- film of β-Mo₂N(001) on cubic CdSe(100): r2SCAN+rVV10 (remark: this method failed a lab check: work of separation) work of separation 1.93 J/m²
- Pm-3m LaZn(100) on Fm-3m NaH(100), fit 2: r2SCAN+rVV10 (remark: this method failed a lab check: work of separation) work of separation 0.799 J/m²
- film of fcc Pd(100) on tetragonal LaCuOSe(102): r2SCAN+rVV10 (remark: this method failed a lab check: work of separation) work of separation 1.82 J/m²
- film of monoclinic ZrTe₃(001) on hexagonal NiSb(10-11): r2SCAN+rVV10 work of separation 1.43 J/m², shortest distance across 2.44 Å, contact potential 0.362 eV
- Fm-3m K2Te(111) on P63/mmc Al5C3N(0001): r2SCAN+rVV10 work of separation 0.283 J/m², shortest distance across 2.92 Å, interface dipole -1.42 eV
- film of fcc Cu(111) on rhombohedral KLuS₂(10-14): r2SCAN+rVV10 (remark: this method failed a lab check: work of separation) work of separation 0.928 J/m²
- film of orthorhombic Cu₃Sn(100) on orthorhombic PbCl₂(001): r2SCAN+rVV10 (remark: this method failed a lab check: work of separation) work of separation 0.406 J/m²
- P63/mmc MoTe2(0001) on Pnnm OsAs2(010): r2SCAN+rVV10 work of separation 0.439 J/m², shortest distance across 3.11 Å, interface dipole -0.459 eV
- film of hexagonal LaZn₅(10-10) on rock-salt GdSb(100): r2SCAN+rVV10 work of separation 1.28 J/m², shortest distance across 2.85 Å, contact potential -1.01 eV
- film of orthorhombic Sb₂Se₃(101) on tetragonal CuGaSe₂(110): r2SCAN+rVV10 work of separation 0.246 J/m², shortest distance across 2.47 Å, interface dipole -0.377 eV
- film of hexagonal PtSb(10-11) on CrB-type TaB(010): r2SCAN+rVV10 work of separation 4.43 J/m², shortest distance across 2.27 Å, contact potential 0.576 eV
- film of cubic KMgF₃(110) on cubic BaSnO₃(110), fit 3: r2SCAN+rVV10 work of separation 2.26 J/m², shortest distance across 1.99 Å, interface dipole -0.0178 eV
- TiN(001)/HfO₂(101) (tetragonal zirconia structure) interface: r2SCAN+rVV10 (remark: this method failed a lab check: a work of adhesion's change between two substrates) work of separation 1.61 J/m², work of adhesion (at most twice the metal's surface energy) 1.61 J/m², contact angle 95.5 degrees
- film of monoclinic YTaO₄(010) on TiO₂(100) (P4₂/mnm): r2SCAN+rVV10 work of separation 0.682 J/m², shortest distance across 1.98 Å, interface dipole -0.430 eV
- Fm-3m ZrN(100) on P63/mmc Mg(0001): r2SCAN+rVV10 work of separation 1.29 J/m², shortest distance across 2.36 Å, contact potential -1.78 eV
- film of fcc Au(110) on cubic InP(110): r2SCAN+rVV10 (remark: this method failed a lab check: work of separation) work of separation 1.58 J/m²
- P63/mmc Ti2InN(0001) on Pnma SrCaSn(100): r2SCAN+rVV10 (remark: this method failed a lab check: work of separation) work of separation 1.06 J/m²
- film of cubic Ca(111) on hexagonal InGaO₃(0001): r2SCAN+rVV10 (remark: this method failed a lab check: work of separation) work of separation 3.42 J/m²
- film of WC-type MoP(10-10) on cubic TaN(100), fit 2: r2SCAN+rVV10 work of separation 2.61 J/m², shortest distance across 2.42 Å, contact potential 2.24 eV
- film of hexagonal MoS₂(0001) on rhombohedral Ba₂PCl(0001): r2SCAN+rVV10 work of separation 0.191 J/m², shortest distance across 3.13 Å, interface dipole 0.587 eV
- film of trigonal Ge₂As₂Te₅(0001) on cubic BaSnO₃(100): r2SCAN+rVV10 work of separation 0.480 J/m², shortest distance across 3.10 Å, interface dipole -0.616 eV
- film of cubic SrF₂(111) on rhombohedral Al₂O₃(01-12), fit 2: r2SCAN+rVV10 work of separation 1.35 J/m², shortest distance across 1.75 Å, interface dipole -1.58 eV
- Im-3m Ta(100) on P63mc GaN(10-10): r2SCAN+rVV10 (remark: this method failed a lab check: work of separation) work of separation 3.02 J/m²
- film of cubic La₂Hf₂O₇(110) on pyrochlore La₂Zr₂O₇(110): r2SCAN+rVV10 work of separation 2.84 J/m², shortest distance across 2.08 Å, interface dipole 0.146 eV
- film of cubic SrF₂(110) on cubic SrTiO₃(110), fit 3: r2SCAN+rVV10 work of separation 0.852 J/m², shortest distance across 2.04 Å, interface dipole -1.98 eV
- film of Td-WTe₂(001) on cubic BeSe(110): r2SCAN+rVV10 (remark: this method failed a lab check: work of separation) work of separation 0.206 J/m²
- film of fcc Cu(100) on orthorhombic Gd₃GaO₆(110): r2SCAN+rVV10 (remark: this method failed a lab check: work of separation) work of separation 1.01 J/m²
- film of WC-type ZrTe(10-10) on cubic Mg₂Sn(110): r2SCAN+rVV10 (remark: this method failed a lab check: work of separation) work of separation 0.368 J/m²
- film of cubic Fe(100) on cubic LaTe(100): r2SCAN+rVV10 work of separation 1.51 J/m², shortest distance across 2.38 Å, contact potential 1.03 eV
- P21/m MoTe2(001) on P-4m2 AlGaAs2(100) [zincblende (110)]: r2SCAN+rVV10 (remark: this method failed a lab check: work of separation) work of separation 0.235 J/m²
- film of antiperovskite Ti₃AlN(100) on hexagonal WC(10-10): r2SCAN+rVV10 work of separation 4.96 J/m², shortest distance across 2.17 Å, contact potential -1.76 eV
- Fm-3m PrN(100) on P63/mmc MoTe2(0001): r2SCAN+rVV10 work of separation 0.542 J/m², shortest distance across 3.41 Å, interface dipole -1.06 eV